formula & space group & experiment & theory & D$_{calc}$ [g/cm^3] & energy relative to competing phases [meV per atom] & E$_{coh}$ [eV atom⁻¹] \\
\hline
Ge & #96 & density = 5880 kg/m³, or 5.88 g/cm³ (γ, tP12, metastable, decompressed from high pressure); Ge (Fd-3m): cohesive energy = 3.85 eV per atom (experimental) & r2SCAN meta-GGA & 5.77 & 177 & 3.70 \\